r²SCAN run on Ti₂Ge₃Si (Pmma), copper in an interstitial position (Cuᵢ) finished: binding energy of one added Cu atom = -2.04 eV, volume that one added Cu atom takes up = 16.7 Å³, change of the cell's net moment with one Cu atom added = 0.00 μB
r2SCAN+rVV10 run on Zn₂TeSe (P-4m2), copper in an interstitial position (Cuᵢ) (remark: may include the filling of a band) finished: binding energy of one added Cu atom = -2.51 eV
r2SCAN+rVV10 run on Ba₂TmGaSe₅ (Cmc2₁), copper in an interstitial position (Cuᵢ) (remark: 4f moments left out) finished: binding energy of one added Cu atom = -1.19 eV, volume that one added Cu atom takes up = 7.9 Å³, change of the cell's net moment with one Cu atom added = 0.00 μB
r²SCAN run on HfZr₂C₃ (P-3m1), copper in an interstitial position (Cuᵢ) finished: binding energy of one added Cu atom = -4.80 eV, volume that one added Cu atom takes up = 16.0 Å³, change of the cell's net moment with one Cu atom added = 0.00 μB
r²SCAN run on ScWN3 (R3c), interstitial Cu (remark: may include the filling of a band) finished: binding energy of one added Cu atom = -2.57 eV
r²SCAN run on ε-Cu3Sn (Pmmn), interstitial Cu finished: binding energy of one added Cu atom = -1.82 eV, volume that one added Cu atom takes up = 23.0 Å³, change of the cell's net moment with one Cu atom added = 0.00 μB
r²SCAN run on NbSiO₄ (I4₁/amd), copper in an interstitial position (Cuᵢ) finished: binding energy of one added Cu atom = -4.26 eV, volume that one added Cu atom takes up = 11.7 Å³, change of the cell's net moment with one Cu atom added = 1 μB
r²SCAN run on Y₂Ru₂O₇ pyrochlore, copper in an interstitial position (Cuᵢ) (remark: may include the filling of a band) finished: binding energy of one added Cu atom = -2.79 eV
r2SCAN+rVV10 run on Hf₂Te₃ (R-3), copper in an interstitial position (Cuᵢ) finished: binding energy of one added Cu atom = -1.16 eV, volume that one added Cu atom takes up = 8.2 Å³, change of the cell's net moment with one Cu atom added = 0.00 μB
r²SCAN run on Zr₃Zn₂O (P4₁32), copper in an interstitial position (Cuᵢ) finished: binding energy of one added Cu atom = -1.89 eV, volume that one added Cu atom takes up = 15.6 Å³, change of the cell's net moment with one Cu atom added = -1.6 μB
r²SCAN run on Mg₆In₂N (P4/mmm), copper in an interstitial position (Cuᵢ) finished: binding energy of one added Cu atom = -1.41 eV, volume that one added Cu atom takes up = 19.8 Å³, change of the cell's net moment with one Cu atom added = 0.00 μB
r²SCAN run on Sc₃MoN₄ (P2/c), copper in an interstitial position (Cuᵢ) (remark: may include the filling of a band) finished: binding energy of one added Cu atom = -5.87 eV
r²SCAN run on Fe₄AlSi₃ (P4/mmm), copper in an interstitial position (Cuᵢ) (remark: with one Fe atom pushed out of its site, with the framework broken) finished: binding energy of one added Cu atom = -6.69 eV
r2SCAN+rVV10 run on Cd₂ZnTe₂Se (Cmc2₁), copper in an interstitial position (Cuᵢ) (remark: may include the filling of a band) finished: binding energy of one added Cu atom = -2.28 eV
r²SCAN run on Hf₈N₅ (P-4m2), copper in an interstitial position (Cuᵢ) finished: binding energy of one added Cu atom = -2.09 eV, volume that one added Cu atom takes up = 12.3 Å³, change of the cell's net moment with one Cu atom added = 0.00 μB
r2SCAN+rVV10 run on VTe4 (P4/mcc), interstitial Cu finished: binding energy of one added Cu atom = -0.46 eV, volume that one added Cu atom takes up = 15.1 Å³, change of the cell's net moment with one Cu atom added = 0.00 μB